r2SCAN+rVV10 run on short-circuited CoSi₂(111)/ZrO₂(111)/CoSi₂(111) capacitor with a ferroelectric Pca2_1 film and Si-terminated electrodes, 6 cation planes thick, fluorite-type CoSi2 strained to fit the film, abrupt single-domain model, polarization counted from cubic fluorite, planes counted from the interface that the polarization points away from (remark: not checked against measurements) finished: cation–anion polar displacement along the film normal in cation plane 1 = 0.14 Å, cation–anion polar displacement along the film normal in cation plane 2 = 0.18 Å, cation–anion polar displacement along the film normal in cation plane 3 = 0.17 Å, cation–anion polar displacement along the film normal in cation plane 4 = 0.17 Å, cation–anion polar displacement along the film normal in cation plane 5 = 0.18 Å, cation–anion polar displacement along the film normal in cation plane 6 = 0.22 Å
r2SCAN+rVV10 run on (001)-oriented SrVO₃/P4mm-KNbO₃/SrVO₃ heterostructure with SrO-terminated electrodes under short-circuit boundary conditions, 17 cation planes thick, ending in NbO2, cubic perovskite SrVO3 strained to fit the film, abrupt single-domain model, planes counted from the interface that the polarization points away from (remark: not checked against measurements) finished: cation–anion polar displacement along the film normal in cation plane 1 = 0.17 Å, cation–anion polar displacement along the film normal in cation plane 2 = 0.11 Å, cation–anion polar displacement along the film normal in cation plane 3 = 0.14 Å, cation–anion polar displacement along the film normal in cation plane 4 = 0.09 Å, cation–anion polar displacement along the film normal in cation plane 5 = 0.14 Å, cation–anion polar displacement along the film normal in cation plane 6 = 0.08 Å
r2SCAN+rVV10 run on Ru/o-Hf₀.₅Zr₀.₅O₂/Ru stack in short circuit ((111)-oriented Pca2_1 film, (0001)-oriented metal), 6 cation planes thick, ordered alloy, hcp Ru strained to fit the film, abrupt single-domain model, polarization counted from cubic fluorite, with 1/2 O added for each outermost cation at its top interface, polarized away from the top interface, planes counted from the interface that the polarization points away from (remark: not checked against measurements) finished: cation–anion polar displacement along the film normal in cation plane 1 = 0.17 Å, cation–anion polar displacement along the film normal in cation plane 2 = 0.15 Å, cation–anion polar displacement along the film normal in cation plane 3 = 0.16 Å, cation–anion polar displacement along the film normal in cation plane 4 = 0.16 Å, cation–anion polar displacement along the film normal in cation plane 5 = 0.16 Å, cation–anion polar displacement along the film normal in cation plane 6 = 0.20 Å
r2SCAN+rVV10 run on a shorted capacitor of wurtzite Al0.67Sc0.33N (0001) between Al-ended IrAl(001) electrodes, 8 cation planes thick, ordered alloy with zigzag chains of the rarer cation, CsCl-type IrAl strained to fit the film, abrupt single-domain model, planes counted from the interface that the polarization points away from (remark: not checked against measurements; the electrode is strained by up to 5.7%) finished: cation–anion polar displacement along the film normal in cation plane 1 = 0.57 Å, cation–anion polar displacement along the film normal in cation plane 2 = 0.55 Å, cation–anion polar displacement along the film normal in cation plane 3 = 0.54 Å, cation–anion polar displacement along the film normal in cation plane 4 = 0.54 Å, cation–anion polar displacement along the film normal in cation plane 5 = 0.54 Å, cation–anion polar displacement along the film normal in cation plane 6 = 0.54 Å
r2SCAN+rVV10 run on short-circuited Ni(111)/wurtzite GaN(0001)/Ni(111) capacitor, MFM stack with abrupt interfaces, single-domain FE of 8 cation layers, FCC nickel strained to the FE lattice, first layer at the contact with P directed away from the metal (remark: not checked against measurements) finished: cation–anion polar displacement along the film normal in cation plane 1 = 0.66 Å, cation–anion polar displacement along the film normal in cation plane 2 = 0.64 Å, cation–anion polar displacement along the film normal in cation plane 3 = 0.65 Å, cation–anion polar displacement along the film normal in cation plane 4 = 0.65 Å, cation–anion polar displacement along the film normal in cation plane 5 = 0.65 Å, cation–anion polar displacement along the film normal in cation plane 6 = 0.65 Å
r2SCAN+rVV10 run on (0001)-oriented wurtzite AlN between short-circuited silicon-terminated CoSi₂(111) electrodes, 8 cation planes thick, fluorite-type CoSi2 strained to fit the film, abrupt single-domain model, planes counted from the interface that the polarization points away from (remark: not checked against measurements; an electrode reconstructed) finished: cation–anion polar displacement along the film normal in cation plane 1 = 0.57 Å, cation–anion polar displacement along the film normal in cation plane 2 = 0.60 Å, cation–anion polar displacement along the film normal in cation plane 3 = 0.60 Å, cation–anion polar displacement along the film normal in cation plane 4 = 0.59 Å, cation–anion polar displacement along the film normal in cation plane 5 = 0.60 Å, cation–anion polar displacement along the film normal in cation plane 6 = 0.59 Å
r2SCAN+rVV10 run on a shorted capacitor of polar (Pca21) Hf0.5Zr0.5O2 (111) between Au(111) electrodes, 6 cation planes thick, ordered alloy, fcc Au strained to fit the film, abrupt single-domain model, polarization counted from cubic fluorite, planes counted from the interface that the polarization points away from (remark: not checked against measurements; the electrode is strained by up to 7.2%; an electrode reconstructed) finished: cation–anion polar displacement along the film normal in cation plane 1 = 0.14 Å, cation–anion polar displacement along the film normal in cation plane 2 = 0.15 Å, cation–anion polar displacement along the film normal in cation plane 3 = 0.15 Å, cation–anion polar displacement along the film normal in cation plane 4 = 0.15 Å, cation–anion polar displacement along the film normal in cation plane 5 = 0.15 Å, cation–anion polar displacement along the film normal in cation plane 6 = 0.17 Å
r2SCAN+rVV10 run on shorted ferroelectric capacitor with P4mm PbTiO₃(001) meeting the terminal Rh plane of RhAl(001) at both interfaces, 16 cation planes thick, ending in TiO2 below and PbO above, CsCl-type RhAl strained to fit the film, abrupt single-domain model, polarized away from the top interface, planes counted from the interface that the polarization points away from (remark: not checked against measurements; the electrode is strained by up to 7.8%) finished: cation–anion polar displacement along the film normal in cation plane 1 = 0.44 Å, cation–anion polar displacement along the film normal in cation plane 2 = 0.22 Å, cation–anion polar displacement along the film normal in cation plane 3 = 0.36 Å, cation–anion polar displacement along the film normal in cation plane 4 = 0.26 Å, cation–anion polar displacement along the film normal in cation plane 5 = 0.34 Å, cation–anion polar displacement along the film normal in cation plane 6 = 0.27 Å